r2SCAN+D4 gives Kr [R-3m] (at 8 GPa) a ΔH relative to FCC of -0.050 meV per atom. rVV10 gives Xe [R-3m] (at 4 GPa) a ΔH relative to FCC of -0.20 meV per atom.